Calculated properties

* (101)-oriented alpha-cristobalite SiO2 with 4.9 Q3 Si-OH surface sites per nm², band of the Si-O stretch of O bonded to Hf and Si (mixed with the bend of OH bonded to Hf and Si; one mode per cell) at the reacting site after the step O-HfCl3* + N2H4 → O-HfCl2(NHNH2)* + HCl (earlier: HfCl4 binds at O-H and loses Cl as HCl), 1.6 nm² cell: r2SCAN+rVV10 (remark: the product may have lower forms) mean bond distance of the stretching bonds 1.609 Å, Cartesian spring constant between the bonded atoms along the internuclear axis 25.6 eV/Å², share of the assigned vibration in the band 38 %